DFT results

ordered In<sub>0.5</sub>Al<sub>0.5</sub>N (Pna2<sub>1</sub>, No. 33), Pd<sub>In</sub> defect by r²SCAN, against HSE06's band edges → donor transition level below the conduction band minimum 1.80 eV, acceptor CTL w.r.t. VBM 2.24 eV, trap depth of the deepest defect level, relative to the nearest band edge 0.98 eV
NdOPb (P4/nmm, No. 129) by vdW-DF-cx (remark: 4f levels left out) → theoretical bandgap 0.00 eV